ordered InSb0.5P0.5 (110) [I-42d] | r2SCAN meta-GGA | surface energy per unit area: 0.6 J m-2